Computed values

With AM05, we obtain for CdHgGeTe4 [C2] (remark: doubtful: it includes the strain energy of another functional's geometry) an energy of mixing from Hg2GeTe4 and Cd2GeTe4 in the I-42m structure of 0.093 meV/atom.